First-principles data

crystal, space group, system, functional, remark, formation energy [eV]
PtInF6, P-1, "neutral fluorine monovacancy (site 1 of 3), supercell size: 32 atoms, reference: pure elements", HSE06, doubtful: it includes the strain energy of another functional's geometry, 1.51
Ca2PtSi, R3m, "neutral calcium monovacancy (site 1 of 2), supercell size: 28 atoms, reference: pure elements", r2SCAN, -, 2.50